Computed values

Task: estimate the DFT (PBEsol) result for Ti at the Σ9 (114)[1-10] symmetric tilt grain boundary in bcc W (1.17 solute atoms/nm²) (remark: the same calculation in r2SCAN missed its lab check).
Answer: E_seg at the most stable site (reference: most stable site in bulk W, negative = bound) -0.37 eV